formula & system & theory & remark & log10 of the equilibrium fractional coverage of the molecular (non-dissociated) precursor state at 400 °C, ignoring its reactions \\
\hline
amorphous Al2O3 with 7.2 OH per nm² & MoCl5 adsorbed on a full inhibitor layer of bis(dimethylamino)dimethylsilane (bound by SiMe2(NMe2)2 + H* → SiC4H12N* + C2H7N; 1.8 per nm²), 1.11 nm² cell, gas at 10 Pa & transition-state theory on HSE06-D3(BJ)//r2SCAN+rVV10 & not checked against measurements; it binds more strongly between the inhibitors; one patch of a glass that a learned potential made; the slab has a lower form; with estimated vibrations & -8.6 \\